Calculated properties

a single N-for-O substitution in a low-density model of amorphous InGaZnO4 at 4.75 g/cm³ (charge -1, as a nitride ion, with N bonded to Ga at 1.89 Å, Ga at 1.91 Å, Zn at 1.99 Å, In at 2.22 Å) was studied in r2SCAN meta-GGA (remark: a learned potential made the glass), where its harmonic frequency of the defect's highest localized mode with the host clamped equals 700 cm-1 and its net charge on that N (Bader partitioning) equals -1.60 e.